DFT results

amorphous Si3N4 with 4.3×10¹⁴ cm⁻² NH2 and 4.3×10¹⁴ cm⁻² NH, WCl5 adsorbed on a full inhibitor layer of acetic acid (bound by AcOH + NH2* → C2H3O2* + NH3; 4.3 per nm²), less one molecule per cell,, supercell area of 1.16 nm²
functional: r²SCAN+rVV10
remark: one patch of a glass that a learned potential made; the slab has a lower form
shortest tungsten–oxygen distance, from the molecule to an inhibitor: 2.08 angstrom
z-position of the precursor W relative to the top heavy atom of the undisturbed layer: 1.4 angstrom
Bader charge of the adsorbate: -0.10 e